Simulation summary

Calculations on Mg₂PdAgSnSb [Pmm2] with r²SCAN+rVV10 yield a reflectance difference between polarizations at 633 nm of 6 points and a red-green coordinate a* minus yellow-blue coordinate b* of 53.
With r2SCAN meta-GGA, we obtain for NbVZn₄Ga₂ [P4/mmm] (spin-orbit: if heavy) a r2SCAN electron-phonon resistivity at 300 K in the lowest-resistivity direction, including any SOC correction of 8.27 μΩ cm, a maximum-to-minimum directional resistivity ratio from r2SCAN with any spin-orbit coupling correction of 1.18, a phonon-limited resistivity at 77 K from the Ziman formula (r2SCAN, including any spin-orbit correction) of 0.98 μΩ cm, a temperature coefficient of the phonon-limited resistivity at 300 K (r2SCAN, with any spin-orbit correction) of 0.381 % per K, a Drude momentum relaxation time of electrons at 300 K in r2SCAN, with any spin-orbit coupling correction included of 28.9 fs and a r²SCAN intraband plasma frequency with spin-orbit coupling correction, if any of 4.41 eV.
Calculations on GaSeCl [P3m1] (bands: hse06, direction: fastest, kelvin: 300, field: 100, length: 50) with ensemble Monte Carlo (on r²SCAN's valleys corrected by HSE06) yield an electron peak velocity v_peak of 1.32 10⁷ cm/s, an electric field to reach 90% of the maximum electron drift velocity of 53 kV/cm, an electric field at peak electron drift velocity of 69 kV/cm, a drop in electron drift velocity from its peak to its value at twice the peak field of 26 %, an electron drift velocity vd at E = 100 kV/cm of 1.15 10⁷ cm/s and an average energy per electron in an electric field of 100 kV/cm of 0.421 eV.
With HSE06 hybrid DFT, we obtain for La2Be2SiO7 [C2/c] a calculated smallest direct band-gap energy Eg,dir of 6.03 eV, a calculated band gap including spin-orbit coupling of 5.93 eV, a density ρ of 5.28 g cm⁻³ and an energy above the lowest-energy combination of other phases of 32 meV per atom.
Calculations on a (100)-oriented surface of ordered ZnSnAs₀.₅P₁.₅ [C2] with r2SCAN meta-GGA yield a specific surface energy of 0.8 J m-2.
With r2SCAN meta-GGA, we obtain for a (010)-oriented surface of barium orthotellurate [P1̄] a specific surface energy of 1.0 J m-2.
Calculations on rock salt thorium monophosphide (spin-orbit: if heavy) with Ziman's formula (on r²SCAN's electron-phonon coupling, with PBEsol's spin-orbit correction) yield a temperature coefficient of the phonon-limited resistivity at 300 K (r2SCAN, with any spin-orbit correction) of 0.365 % per K.
With r2SCAN meta-GGA, we obtain for rock-salt SnAs [Fm-3m] a ΔHf of 0.0 eV per atom.
Calculations on Ra(N3)F [P4/nmm] with HSE06 hybrid DFT yield a calculated E_gap of 5.5 eV.
Calculations on zircon-type ScVO4 [I41/amd] with DD-RSH-CAM yield a calculated DD-RSH-CAM minimum direct gap minus fundamental gap of 0.00 eV.
Calculations on silver aluminum selenide [P2₁2₁2₁] (temperature: 300) with r²SCAN+rVV10 yield a directionally averaged lattice thermal conductivity κl at 300 K for a monoisotopic composition (Peierls–Boltzmann equation, r2SCAN) of 0.37 W/(m·K), a 4-phonon to total scattering rate ratio for heat-carrying modes (phonon BTE, r2SCAN, 300 K) of 20.1 % and a phonon mean-free-path at a normalised accumulated thermal conductivity of 0.5 at 300 K (Peierls–Boltzmann equation, r²SCAN) of 2.7 nm.
With r2SCAN meta-GGA, we obtain for a (110)-oriented surface of BaBeSiSe₄ [Ama2] a specific surface energy of 0.3 J m-2.
With r²SCAN+rVV10, we obtain for Ag₃Sn [P6₃/mmc] an unscreened plasma frequency along a of 6.23 eV, a b-axis plasma energy ħω_p of 6.23 eV, a ħω_p,c of 6.74 eV and an intraband plasma frequency maximised over crystal directions of 6.74 eV.
Calculations on Ru₄Os₅Ga₃Al₃Si₉ [P1̄] with DFT (PBEsol) yield a magnetic moment of 0.0 μB/atom.
Calculations on the (0001) surface of HfTaC [P3m1] with r2SCAN meta-GGA yield a specific surface energy of 2.3 J m-2.
With r2SCAN meta-GGA, we obtain for In₂BiTe [R3̄m] a magnetic moment of 0.0 μB/atom.
Calculations on LaSF [P4/nmm] with r2SCAN meta-GGA yield a density ρ of 5.50 g cm⁻³, an energy above the lowest-energy combination of other phases of -42 meV per atom and a cohesion energy of 6.05 eV per atom. Measurements on it find a density of 5.581 g/cm³ (tetragonal PbFCl type, X-ray density).
With r2SCAN meta-GGA, we obtain for the (114) surface of Cu4Au2Be2Te3 [P-4m2] a workfunction of 4.6 eV.
With r2SCAN meta-GGA, we obtain for Pd₂Cu₃ [I4/mmm] a bulk resistivity at room temperature of 2 μΩ cm.
Calculations on ScHf₃N₄ [Pm3̄m] with isotropic Eliashberg theory in r²SCAN yield a superconducting critical temperature Tc from the isotropic Eliashberg equations of 5.0 K.
With r²SCANh, we obtain for Ba₄Ti₄(CN₂)F₂₂ [P1̄] a static dielectric constant of 12.
Calculations on HoCo₃B₂ [P6/mmm] with r2SCAN meta-GGA yield a lowest principal value of ρe-ph at 300 K from the r2SCAN functional of 6.98 μΩ cm, a ratio of the largest to the smallest principal resistivity calculated with r2SCAN of 8.21, a r2SCAN electron-phonon resistivity at 77 K in the Ziman approximation of 1.95 μΩ cm, a temperature coefficient of resistivity (TCR) due to electron-phonon scattering at 300 K, calculated with r2SCAN of 0.411 % per K, a r2SCAN Drude scattering time τ at 300 K of 15.0 fs and an unscreened plasma frequency ωp from the r²SCAN functional of 4.39 eV.
With r2SCAN meta-GGA, we obtain for Nd₄Ti₃O₁₂ [R3̄] a bulk elastic modulus of 175 GPa.
Calculations on Li2O [Fm-3m] (temperature: 300) with r2SCAN meta-GGA yield a maximum directional lattice thermal conductivity at 300 K from the Boltzmann transport equation with r2SCAN of 22.39 W/(m·K), a directionally averaged lattice thermal conductivity κl at 300 K for a monoisotopic composition (Peierls–Boltzmann equation, r2SCAN) of 23.25 W/(m·K), a 4-phonon to total scattering rate ratio for heat-carrying modes (phonon BTE, r2SCAN, 300 K) of 10.0 %, a phonon mean-free-path at a normalised accumulated thermal conductivity of 0.5 at 300 K (Peierls–Boltzmann equation, r²SCAN) of 11.4 nm, a lattice contribution to the thermal conductivity along a at 300 K (Boltzmann transport, r2SCAN functional) of 22.39 W/(m·K) and a b-axis lattice thermal conductivity at 300 K from the Boltzmann transport equation with r2SCAN of 22.39 W/(m·K).